compound  symmetry  expt.  theory  calculated VBM–CBM gap [eV]
PON  I-4m2, No. 119  -  r2SCAN  5.81
chalcopyrite-type ZnSiP2  -  band gap 2.15 eV (chalcopyrite, single crystal, 77 K, pseudodirect, lowest of three valence bands, polarized optical absorption)  DD-r2SCANH with spin-orbit coupling  2.06
PbSiF6  I-4, No. 82  -  PBE  5.70
CuFeO(AsO4)  C2/c, No. 15  -  HSE06  3.24